anatase TiO₂/GeO₂ (001) superlattice, repeating sequence of 3 then 1 cation planes, unstressed cell | LDA (remark: not checked against measurements) | energy relative to 0.75 anatase TiO2 + 0.25 rutile GeO2 97.5 meV per formula unit